{"compound": "germanium", "system": "(001) plane strained biaxially by +0.75%", "method": "DFT-PBEsol", "remark": "doubtful", "DOS near EF (about ±0.2 eV) [states/eV per atom]": 0.021}